Calculated properties

[HSE06 on r²SCAN geometries] amorphous indium-gallium oxide (1:5 In:Ga), O atom (bonded to 3 Ga; 2.62 Å from the defect) at an O vacancy holding one H (charge -1; as H on metal; the missing O was bonded to 1 In and 2 Ga; nearest metals In at 1.8 Å, Ga at 2.0 Å, Ga at 2.2 Å, Ga at 3.3 Å and Ga at 3.5 Å) (remark: such values missed their lab check; a learned potential made the glass; metals trap two of the electrons, and in HSE06 such forms are almost never as stable as charge +1): C_Q (e²qQ/h) of ¹⁷O = 5.53 MHz
[r2SCAN meta-GGA] amorphous indium-gallium oxide (2:1 In:Ga), O atom (bonded to 2 In and 1 Ga; 2.63 Å from the defect) at an O vacancy holding one H (charge +1; as H on metal; the missing O was bonded to 2 In and 2 Ga; nearest metals In at 1.9 Å, Ga at 2.0 Å, In at 2.1 Å, Ga at 2.9 Å and Ga at 3.6 Å) (remark: such values missed their lab check; a learned potential made the glass; includes a lasting rearrangement of the glass): C_Q (e²qQ/h) of ¹⁷O = 5.04 MHz, asymmetry parameter η of the electric field gradient tensor = 0.04
[r2SCAN meta-GGA] amorphous indium-zinc oxide (2:1 In:Zn), O atom (bonded to 3 In and 1 Zn; 2.76 Å from the defect) at an O vacancy holding one H (charge -1; as H on metal; the missing O was bonded to 3 In; nearest metals In at 1.7 Å, In at 1.9 Å, In at 2.2 Å, In at 3.3 Å and In at 3.7 Å) (remark: such values missed their lab check; a learned potential made the glass; it may ionize in a larger cell; metals trap two of the electrons, and in HSE06 such forms are almost never as stable as charge +1): C_Q (e²qQ/h) of ¹⁷O = 2.39 MHz, asymmetry parameter η of the electric field gradient tensor = 0.50
[r2SCAN meta-GGA] amorphous gallium-zinc oxide (2:1 Ga:Zn), O atom (bonded to 2 Ga and 2 Zn; 2.92 Å from the defect) at an O vacancy (charge 0; the missing O was bonded to 2 Ga and 1 Zn; nearest metals Ga at 1.4 Å, Ga at 1.7 Å, Zn at 2.1 Å, Ga at 3.5 Å and Ga at 3.8 Å) (remark: such values missed their lab check; a learned potential made the glass; the sign means little, as η is near 1): C_Q (e²qQ/h) of ¹⁷O = 3.01 MHz, asymmetry parameter η of the electric field gradient tensor = 0.99
[r2SCAN meta-GGA] amorphous indium-gallium oxide (1:1 In:Ga), O atom (bonded to 2 In and 1 Ga; 2.60 Å from the defect) at interstitial H (charge -1; as a hydroxyl; nearest metals Ga at 2.3 Å, Ga at 2.6 Å, In at 2.6 Å, Ga at 2.7 Å and In at 2.7 Å) (remark: such values missed their lab check; a learned potential made the glass; metals trap two of the electrons, and in HSE06 such forms are almost never as stable as charge +1; includes a lasting rearrangement of the glass): C_Q (e²qQ/h) of ¹⁷O = 3.65 MHz, asymmetry parameter η of the electric field gradient tensor = 0.45
[LAK on r²SCAN geometries] amorphous InGaZnO_x (In/Ga/Zn molar ratio 2/1/1), O atom (bonded to 3 In and 1 Zn; 3.97 Å from the defect) at an O vacancy with one H 2.3 Å away (charge -1; as H on metal; the missing O was bonded to 1 In, 1 Ga and 1 Zn; the metals nearest to the vacant site are Ga at 1.6 Å, In at 1.8 Å, Zn at 2.6 Å, Zn at 2.9 Å and Ga at 3.4 Å) (remark: such values missed their lab check; a learned potential made the glass; metals trap two of the electrons, and in HSE06 such forms are almost never as stable as charge +1): C_Q (e²qQ/h) of ¹⁷O = -1.55 MHz
[r2SCAN meta-GGA] amorphous In-Ga-Zn oxide (In:Ga:Zn = 10:1:1), O atom (bonded to 4 In; 3.61 Å from the defect) at interstitial H (charge -1; as a hydroxyl; nearest metals Ga at 2.5 Å, In at 2.7 Å, In at 2.9 Å, In at 2.9 Å and In at 2.9 Å) (remark: such values missed their lab check; a learned potential made the glass; metals trap two of the electrons, and in HSE06 such forms are almost never as stable as charge +1): C_Q (e²qQ/h) of ¹⁷O = -2.55 MHz, asymmetry parameter η of the electric field gradient tensor = 0.66
[r2SCAN meta-GGA] amorphous InGaZnO_x (In/Ga/Zn molar ratio 2/1/3), O atom (bonded to 1 In, 1 Ga and 1 Zn; 3.80 Å from the defect) at an O vacancy with one H 2.6 Å away (charge -1; as H on metal; the missing O was bonded to 3 In and 1 Zn; the metals nearest to the vacant site are In at 1.8 Å, Zn at 2.3 Å, In at 2.3 Å, In at 2.6 Å and Zn at 2.8 Å) (remark: such values missed their lab check; a learned potential made the glass; it may ionize in a larger cell; metals trap two of the electrons, and in HSE06 such forms are almost never as stable as charge +1): C_Q (e²qQ/h) of ¹⁷O = -5.60 MHz, asymmetry parameter η of the electric field gradient tensor = 0.75
[HSE06 on r²SCAN geometries] a-InGaZnO4 obtained at a quenching rate of 3 K ps⁻¹, O atom (bonded to 1 In, 1 Ga and 1 Zn; 2.75 Å from the defect) at an O vacancy holding one H (charge -1; as H on metal; the missing O was bonded to 1 In, 1 Ga and 1 Zn; nearest metals Ga at 1.6 Å, In at 1.9 Å, Zn at 1.9 Å, Ga at 3.2 Å and In at 3.5 Å) (remark: such values missed their lab check; a learned potential made the glass; metals trap two of the electrons, and in HSE06 such forms are almost never as stable as charge +1; includes a lasting rearrangement of the glass): C_Q (e²qQ/h) of ¹⁷O = 4.65 MHz
[LAK on r²SCAN geometries] amorphous In-Ga-Zn oxide (In:Ga:Zn = 1:4:1), O atom (bonded to 3 Ga; 3.29 Å from the defect) at interstitial H (charge +1; as a hydroxyl; nearest metals Ga at 2.5 Å, Ga at 2.5 Å, Ga at 2.8 Å, Ga at 2.8 Å and In at 3.0 Å) (remark: such values missed their lab check; a learned potential made the glass): C_Q (e²qQ/h) of ¹⁷O = 5.00 MHz
[HSE06 on r²SCAN geometries] amorphous In-Ga-Zn oxide (In:Ga:Zn = 1:3:2), O atom (bonded to 1 In and 2 Zn; 3.95 Å from the defect) at an O vacancy (charge 0; the missing O was bonded to 2 In, 1 Ga and 1 Zn; nearest metals In at 1.8 Å, Zn at 1.9 Å, In at 2.3 Å, Zn at 3.2 Å and Ga at 3.2 Å) (remark: such values missed their lab check; a learned potential made the glass; includes a lasting rearrangement of the glass): C_Q (e²qQ/h) of ¹⁷O = 5.77 MHz
[LAK on r²SCAN geometries] amorphous indium-zinc oxide (1:2 In:Zn), O atom (bonded to 1 In and 3 Zn; to 2 In and 2 Zn without the defect; 2.67 Å from the defect) at an O vacancy holding two H (charge 0; as two H on metals; the missing O was bonded to 2 In and 1 Zn; nearest metals Zn at 1.8 Å, In at 1.9 Å, In at 2.4 Å, In at 3.1 Å and Zn at 3.6 Å) (remark: such values missed their lab check; a learned potential made the glass): C_Q (e²qQ/h) of ¹⁷O = -2.65 MHz
[HSE06 on r²SCAN geometries] amorphous InGaZnO_x (In/Ga/Zn molar ratio 5/1/6), O atom (bonded to 1 In and 3 Zn at 1.93 to 2.16 Å) (the lower in coupling of 2 such), pristine structure from quench run 6 (remark: such values missed their lab check; a learned potential made the glass): C_Q (e²qQ/h) of ¹⁷O = 1.75 MHz
[HSE06 on r²SCAN geometries] amorphous Ga-Zn oxide (Ga:Zn = 1:2), O atom (bonded to 2 Ga and 1 Zn at 1.84 to 1.95 Å) (the lower in coupling of 2 such), defect-free, quenched sample 4 (remark: such values missed their lab check; a learned potential made the glass): C_Q (e²qQ/h) of ¹⁷O = 4.04 MHz
[HSE06 on r²SCAN geometries] amorphous indium-zinc oxide (1:5 In:Zn), O atom (bonded to 1 In and 3 Zn at 1.90 to 2.08 Å), pristine structure from quench run 6 (remark: such values missed their lab check; a learned potential made the glass): C_Q (e²qQ/h) of ¹⁷O = -2.81 MHz
[HSE06 on r²SCAN geometries] In2O3 with an amorphous structure, O atom (bonded to 4 In at 2.15 to 2.34 Å), pristine structure from quench run 6 (remark: such values missed their lab check; a learned potential made the glass): C_Q (e²qQ/h) of ¹⁷O = 3.72 MHz